First-principles data

diffusion of the interstitial O along the (112)[1-10] symmetric tilt grain boundary in C11b WSi2
functional: RPBE
remark: not checked against measurements; some host atoms leave their sites in the lowest form
point-defect segregation energy from bulk WSi₂ (negative if exothermic): -1.87 eV

diffusion of the W self-interstitial along the coincidence interface of tetragonal WSi2(110) with Ta-terminated WC-type TaN(0001), surface cell ratio 4:9, misorientation 0.2°, ε1 = 3.1% and ε2 = 2.3% in TaN
functional: DFT (r2SCAN)
remark: this method missed its lab check; an idealized interface; may depend on the cell's width; the defect's lowest form includes an antisite, and might come apart
point-defect segregation energy from bulk WSi₂ (negative if exothermic): -4.59 eV

diffusion of the interstitial O along the coincidence interface of tetragonal WSi2(110) with Si-terminated 3C-SiC(111), surface cell ratio 4:9, misorientation 0.2°, ε1 = -1.7% and ε2 = -2.5% in SiC
functional: RPBE
remark: the same calculation in r2SCAN missed its lab check; an idealized interface
point-defect segregation energy from bulk WSi₂ (negative if exothermic): -4.09 eV